{"compound": "orthorhombic LuAlO3", "system": "(100)-oriented surface", "method": "r2SCAN+rVV10", "remark": "about 0.6 eV less on a face of like energy", "χ (semilocal DFT) [eV]": 0.36, "ionisation energy I at the semilocal level [eV]": 7.15}
{"compound": "Cd2P2O7", "space_group": "P-1", "system": "(011) surface", "method": "r²SCAN", "χ (semilocal DFT) [eV]": 4.16, "ionisation energy I at the semilocal level [eV]": 7.73}
{"compound": "La2MgNiO6", "space_group": "R-3", "system": "(11-20)-oriented surface", "method": "r2SCAN+rVV10", "χ (semilocal DFT) [eV]": 5.06, "ionisation energy I at the semilocal level [eV]": 6.73}
{"compound": "Sr2NdRuO6", "space_group": "C2/m", "system": "(11-1)-oriented surface", "method": "r2SCAN+rVV10", "remark": "from the mean of two faces 0.7 eV apart; about 1.4 eV more on a face of like energy; 4f levels left out", "χ (semilocal DFT) [eV]": 2.91, "ionisation energy I at the semilocal level [eV]": 4.08}
{"compound": "behierite (TaBO4)", "system": "(101)-oriented surface", "method": "r²SCAN", "χ (semilocal DFT) [eV]": 3.34, "ionisation energy I at the semilocal level [eV]": 7.38}
{"compound": "M'-type GdTaO4", "system": "(010)-oriented surface", "method": "r2SCAN+rVV10", "χ (semilocal DFT) [eV]": 3.30, "ionisation energy I at the semilocal level [eV]": 7.79}
{"compound": "K2SnSe3", "space_group": "P-1", "system": "(110) surface", "method": "r2SCAN+rVV10", "remark": "about 0.4 eV more on a face of like energy", "χ (semilocal DFT) [eV]": 2.74, "ionisation energy I at the semilocal level [eV]": 4.89}
{"compound": "Sr6CaZr(BO3)6", "space_group": "R-3", "system": "(3-2-12)-oriented surface", "method": "r²SCAN", "remark": "about 1.8 eV less on a face of like energy", "χ (semilocal DFT) [eV]": 1.32, "ionisation energy I at the semilocal level [eV]": 6.19}